First-principles data

[r2SCAN] alpha-aluminum oxide, magnesium–vacancy complex (Mg_{Al}–V_{O}), in its lowest form at each charge (remark: not checked against measurements): relaxation volume (charge state +1, electron reservoir at the VBM) = 5.6 Å3, relaxation volume in charge state +1 with the Fermi level at the conduction band minimum = 13.6 Å3, dΔE_f/dε for (001) in-plane biaxial strain (positive in tension), q = +1, εF = 0 at the VBM = -72 meV/%, lowest slope of formation energy vs. tensile strain among defect orientations, uniaxial stress along [100], charge +1, Fermi level at the valence band maximum = -51 meV/%, upper limit over orientations of the formation energy vs. tensile strain slope, uniaxial stress along [100], charge +1, Fermi energy at the valence band edge = 13 meV/%
[r2SCAN] pentamolybdenum trisilicide (#140), N substituting for Mo in an off-center position, the 16k Mo site (remark: another form has nearly the same energy): ΔV_rel, 192-site supercell = 0.0 Å3, distance from the point-defect atom to the closest silicon atom = 1.93 Å, off-center displacement of the N defect atom = 1.19 Å, Bader charge on the N point-defect atom = -1.51 e
[DD-r2SCAN] gallium nitride, arsenic–vacancy complex (As_{N}–V_{N}), in its lowest form at each charge (remark: not checked against measurements): relaxation volume (charge state -1, electron reservoir at the VBM) = 15.1 Å3, relaxation volume in charge state -1 with the Fermi level at the conduction band minimum = 9.1 Å3, dΔE_f/dε for (001) in-plane biaxial strain (positive in tension), q = -1, εF = 0 at the VBM = -206 meV/%, lowest slope of formation energy vs. tensile strain among defect orientations, uniaxial stress along [100], charge -1, Fermi level at the valence band maximum = -123 meV/%, upper limit over orientations of the formation energy vs. tensile strain slope, uniaxial stress along [100], charge -1, Fermi energy at the valence band edge = 37 meV/%
[DD-r2SCAN] zinc oxide, lithium–vacancy complex (Li_{Zn}–V_{Zn}), in its lowest form at each charge (remark: the pair may not be bound; not checked against measurements): relaxation volume (charge state -3, electron reservoir at the VBM) = 0.4 Å3, relaxation volume in charge state -3 with the Fermi level at the conduction band minimum = -7.0 Å3, dΔE_f/dε for (001) in-plane biaxial strain (positive in tension), q = -3, εF = 0 at the VBM = -16 meV/%, formation energy change per unit tensile strain under [100] uniaxial stress, q = -3, EF at the valence band maximum = -4 meV/%
[DD-r2SCAN] silicon, carbon at an interstitial site, in its lowest form at each charge: relaxation volume (charge state -1, electron reservoir at the VBM) = 6.2 Å3, relaxation volume in charge state -1 with the Fermi level at the conduction band minimum = 8.9 Å3, lower bound over defect orientations of the formation energy change per unit tensile biaxial strain in the (001) plane, charge -1, Fermi level at VBM = -148 meV/%, max. slope of formation energy vs. (001) biaxial tensile strain across orientational variants of the defect, q = -1, EF = VBM = 151 meV/%, lowest slope of formation energy vs. tensile strain among defect orientations, uniaxial stress along [110], charge -1, Fermi level at the valence band maximum = -70 meV/%, upper limit over orientations of the formation energy vs. tensile strain slope, uniaxial stress along [110], charge -1, Fermi energy at the valence band edge = 119 meV/%
[r2SCAN] ruthenium aluminide (#221), Ru-site vacancy at the (112)-plane antiphase boundary, with a shift of 1/2[11-1], after sliding sideways from the ideal structure: relaxation volume Ω_rel in the bulk-like region distant from the fault = -1.7 Å3
[r2SCAN] 3C-silicon carbide (#216), nitrogen at the carbon position, in its lowest form at each charge (remark: not checked against measurements): relaxation volume (charge state +1, electron reservoir at the VBM) = -2.7 Å3, relaxation volume in charge state +1 with the Fermi level at the conduction band minimum = -3.1 Å3, dΔE_f/dε for (001) in-plane biaxial strain (positive in tension), q = +1, εF = 0 at the VBM = 52 meV/%, formation energy change per unit tensile strain under [110] uniaxial stress, q = +1, EF at the valence band maximum = 27 meV/%
[r2SCAN] tungsten disilicide (#139), nickel at the tungsten position: ΔV_rel, 225-site supercell = -2.3 Å3, distance from the point-defect atom to the closest silicon atom = 2.58 Å, Bader charge on the Ni point-defect atom = -0.11 e
[r2SCAN] MgO (Fm-3m), Ga on Mg's site, in its lowest form at each charge (remark: not checked against measurements): relaxation volume (charge state -1, electron reservoir at the VBM) = 14.3 Å3, relaxation volume in charge state -1 with the Fermi level at the conduction band minimum = 4.5 Å3, dΔE_f/dε for (001) in-plane biaxial strain (positive in tension), q = -1, εF = 0 at the VBM = -207 meV/%, formation energy change per unit tensile strain under [110] uniaxial stress, q = -1, EF at the valence band maximum = -98 meV/%
[PBEsol] o-hafnia (#29), iron at an interstitial site, in the lowest form on its migration path (remark: not checked against measurements): defect relaxation volume for q = 0 = 9.4 Å3
[HSE06] rhombohedral LAO (#167), copper at an interstitial site, in the lowest form on its migration path (remark: rough, as the host's stress is far from linear; depends on the cell's size; not checked against measurements): relaxation volume (charge state +2, electron reservoir at the VBM) = 16.0 Å3, relaxation volume in charge state +2 with the Fermi level at the conduction band minimum = 13.1 Å3
[r2SCAN] Pd2Si (P-62m), Si vacancy, the 1b Si site (remark: the crystal distorts easily, so it may depend on the cell): ΔV_rel, 180-site supercell = -8.2 Å3, separation between the vacancy center and the closest palladium atom = 2.35 Å
[r2SCAN] IGZO (#10), nitrogen–silicon complex (N_{O}–Si_{Ga}), with its cations ordered, in its lowest form at each charge (remark: not checked against measurements): relaxation volume (charge state +2, electron reservoir at the VBM) = 5.2 Å3, relaxation volume in charge state +2 with the Fermi level at the conduction band minimum = 11.5 Å3, dΔE_f/dε for (001) in-plane biaxial strain (positive in tension), q = +2, εF = 0 at the VBM = 123 meV/%, formation energy change per unit tensile strain under [100] uniaxial stress, q = +2, EF at the valence band maximum = 7 meV/%
[PBEsol] gold, substitutional niobium (remark: this method missed its lab check): trace of the relaxation volume tensor = 0.7 Å3, dE_f/dε for biaxial strain in the (111) plane, tension positive = -5 meV/%, strain derivative of the defect formation energy under uniaxial tension along [100] = -1 meV/%
[HSE06] wurtzite AlN (P63mc), Hf on Al's site next to a vacancy of Al, in its lowest form at each charge (remark: not checked against measurements): defect relaxation volume for q = 0 = 9.8 Å3, dE_f/dε for biaxial strain in the (001) plane, tension positive, q = 0 = -355 meV/%, minimum ∂E_form/∂ε over orientations, uniaxial tension along [100] with lateral relaxation, charge state 0 = -131 meV/%, highest slope of formation energy vs. tensile strain among defect orientations, uniaxial stress along [100], charge 0 = -124 meV/%
[r2SCAN] germanium, fluorine–fluorine complex (Fᵢ–Fᵢ), in its lowest form at each charge: defect relaxation volume for q = 0 = 17.7 Å3, (dE_f/dε_∥)_min over orientations, (001) biaxial strain, tension positive, q = 0 = -190 meV/%, biaxial strain coefficient of the defect formation energy ((001) plane, tensile positive), highest value over all orientations, charge state 0 = -59 meV/%, minimum ∂E_form/∂ε over orientations, uniaxial tension along [110] with lateral relaxation, charge state 0 = -174 meV/%, highest slope of formation energy vs. tensile strain among defect orientations, uniaxial stress along [110], charge 0 = -8 meV/%